DFT results

Hf3S5Te, sheet; HSE06@PBE; calculated smallest direct gap 0.956 eV
Pb₆SSe₅ (space group No. 8); PBE0; calculated smallest direct gap 2.368 eV